crystal & symmetry & method & calculated energy gap [eV] \\
\hline
rhombohedral Ba6BiAl(BO3)6 & R-3 & r²SCAN+rVV10 & 4.14 \\
KB$_{3}$CN$_{2}$ & No. 38 & HSE06 hybrid DFT & 1.36 \\
Os3As2S4 & P21/c & r²SCANh & 0.75 \\
CaMg2Zr3N6 & Fddd & an optimally tuned hybrid with spin-orbit coupling & 1.20 \\